Calculated properties

ZrTaSi$_{2}$ (space group Pmm2) was studied in PBEsol, where its density of states within about 0.2 eV of the Fermi level equals 0.533 states/eV per atom and its mean Fermi velocity equals 5.601 10⁵ m/s.
Within rSCAN, ScP (space group P6$_{3}$/mmc) (with the lattice vectors of TiP) is found to have a density of states within about 0.2 eV of the Fermi level of 0.134 states/eV per atom.
Within PBE, CaRu$_{2}$P$_{2}$ (space group I4/mmm) is found to have a density of states within about 0.2 eV of the Fermi level of 0.282 states/eV per atom.
Within PBEsol, TiHf$_{2}$NbSi$_{4}$ (space group Pmmm) is found to have a density of states within about 0.2 eV of the Fermi level of 0.513 states/eV per atom.
WTiSi$_{2}$ (space group Pmm2) (+1% (001) biaxial strain) was studied in WC, where its density of states within about 0.2 eV of the Fermi level equals 0.406 states/eV per atom and its mean Fermi velocity equals 6.001 10⁵ m/s.
Within optB88-vdW, NbSe2 (space group P63/mmc) (at 3 GPa) is found to have a density of states within about 0.2 eV of the Fermi level of 0.830 states/eV per atom.
As measured, RhFe (CsCl type, Pm-3m) has an ordered moment of 3.2 μB (for Fe, antiferromagnetic phase, neutron diffraction). Within WC, RhFe (space group Cmmm) is found to have a density of states within about 0.2 eV of the Fermi level of 1.333 states/eV per atom, a mean Fermi velocity of 3.603 10⁵ m/s, a spin polarisation near the Fermi level of -18.00 % and a largest spin moment on one atom of 2.718 μB.
Within PBEsol, orthorhombic NiGe (space group Pnma) (-2% (001) biaxial strain) is found to have a density of states within about 0.2 eV of the Fermi level of 0.334 states/eV per atom, an energy relative to the unstrained cell of 7.108 meV/atom and a mean in-plane stress, positive in tension of -4.468 GPa.